Computed values

formula; space group; system; method; remark; in-plane (basal) diffusion activation energy Q of Hf at 300 °C (net atomic transport, not tracer) [eV]; log10 of the mass-transport (not tracer) diffusion coefficient of Hf in cm²/s at 100 °C in the basal plane; log10 of the mass-transport (not tracer) diffusion coefficient of Hf in cm²/s at 300 °C in the basal plane; log10 of the mass-transport (not tracer) diffusion coefficient of Hf in cm²/s at 400 °C in the basal plane
tetragonal Al3Hf; I4/mmm, tetragonal; stoichiometric, D0_22 structure; PBEsol + transition-state theory with r²SCAN vibrations; "the same calculation in r2SCAN missed its lab check on diffusion in compounds; a lower path may exist"; 3.62; -51.9; -34.8; -30.1